r²SCAN+rVV10 gives Sc4SeS3 (Cmmm) a formation energy per atom of -2.08 eV atom⁻¹.
r²SCAN+U+rVV10 gives Na4Ni5O10 (P-1) a formation energy per atom of -1.27 eV atom⁻¹.
hybrid DFT (HSE06) gives GaNbV2O8 (Cm) a formation energy per atom of -2.49 eV atom⁻¹.
DFT (r2SCAN) predicts that CoY₂C (Cmcm, orthorhombic) has a formation energy per atom of -0.17 eV atom⁻¹.